Calculations on CaAg10Zn2 in Fmmm with DFT (r2SCAN) yield a λ × mean-squared phonon energy from r2SCAN (SOC correction included, if any) of 43 meV², an α²F-weighted log-average phonon energy from r2SCAN, including any correction for SOC of 9.8 meV and a thermodynamic critical field μ₀H_c(T = 0 K) of 0 mT.

Calculations on MoP2 in Cmc21 with DFT (r2SCAN) yield a λ × mean-squared phonon energy from r2SCAN (SOC correction included, if any) of 218 meV² and an α²F-weighted log-average phonon energy from r2SCAN, including any correction for SOC of 30.3 meV.

Calculations on Y3BiSe2 in P-3m1 with Eliashberg theory (on r2SCAN's linear response, with PBEsol's spin-orbit correction) yield a λ × mean-squared phonon energy from r2SCAN (SOC correction included, if any) of 90 meV² and an α²F-weighted log-average phonon energy from r2SCAN, including any correction for SOC of 11.6 meV.

Calculations on NdZnGa3 in I4mm with DFT (r2SCAN) yield a λ × mean-squared phonon energy from r2SCAN (SOC correction included, if any) of 60 meV² and an ω_log of 9.6 meV.

With DFT (r2SCAN), we obtain for Ti2C in Fd-3m a λ × mean-squared phonon energy from r2SCAN (SOC correction included, if any) of 312 meV² and an α²F-weighted log-average phonon energy from r2SCAN, including any correction for SOC of 32.2 meV.

With Eliashberg theory (on r2SCAN's linear response, with PBEsol's spin-orbit correction), we obtain for Ni5SnAs2 in Immm a λ × mean-squared phonon energy from r2SCAN (SOC correction included, if any) of 129 meV² and an α²F-weighted log-average phonon energy from r2SCAN, including any correction for SOC of 14.5 meV.

Calculations on LuPdAl in P-62m with Eliashberg theory (on r2SCAN's linear response, with PBEsol's spin-orbit correction) yield a λ × mean-squared phonon energy from r2SCAN (SOC correction included, if any) of 123 meV² and an α²F-weighted log-average phonon energy from r2SCAN, including any correction for SOC of 11.2 meV.

With DFT (r2SCAN), we obtain for Ti2TcIn in P4/mmm a λ × mean-squared phonon energy from r2SCAN (SOC correction included, if any) of 124 meV² and an α²F-weighted log-average phonon energy from r2SCAN, including any correction for SOC of 21.9 meV.

Calculations on Ba5YO6 in C2/m with DFT (r2SCAN) yield a λ × mean-squared phonon energy from r2SCAN (SOC correction included, if any) of 194 meV² and an α²F-weighted log-average phonon energy from r2SCAN, including any correction for SOC of 18.0 meV.

With DFT (r2SCAN), we obtain for MgZr3Zn4 in I4/mmm a λ × mean-squared phonon energy from r2SCAN (SOC correction included, if any) of 66 meV², an α²F-weighted log-average phonon energy from r2SCAN, including any correction for SOC of 13.8 meV and a depairing critical current density in the clean limit of 0.00 MA/cm².

Calculations on CuGePSe in R3m with DFT (r2SCAN) yield a λ × mean-squared phonon energy from r2SCAN (SOC correction included, if any) of 91 meV² and an α²F-weighted log-average phonon energy from r2SCAN, including any correction for SOC of 15.6 meV.

Calculations on Zr2ZnC in Cmcm with DFT (r2SCAN) yield a λ × mean-squared phonon energy from r2SCAN (SOC correction included, if any) of 348 meV² and an α²F-weighted log-average phonon energy from r2SCAN, including any correction for SOC of 20.4 meV.

With Eliashberg theory (on r2SCAN's linear response, with PBEsol's spin-orbit correction), we obtain for Hf3Si2 in P4/mbm a λ × mean-squared phonon energy from r2SCAN (SOC correction included, if any) of 225 meV² and an α²F-weighted log-average phonon energy from r2SCAN, including any correction for SOC of 17.6 meV.

With Eliashberg theory (on r2SCAN's linear response, with PBEsol's spin-orbit correction), we obtain for Hf2GaSb3 in P-4m2 a λ × mean-squared phonon energy from r2SCAN (SOC correction included, if any) of 105 meV² and an α²F-weighted log-average phonon energy from r2SCAN, including any correction for SOC of 13.3 meV.

With DFT (r2SCAN), we obtain for Y4AlSe3 in Pm-3m a λ × mean-squared phonon energy from r2SCAN (SOC correction included, if any) of 71 meV² and an α²F-weighted log-average phonon energy from r2SCAN, including any correction for SOC of 15.6 meV.

Calculations on ScCu3Al2 in P63/mmc with DFT (r2SCAN) yield a λ × mean-squared phonon energy from r2SCAN (SOC correction included, if any) of 117 meV², an α²F-weighted log-average phonon energy from r2SCAN, including any correction for SOC of 19.4 meV and a thermodynamic critical field μ₀H_c(T = 0 K) of 0 mT.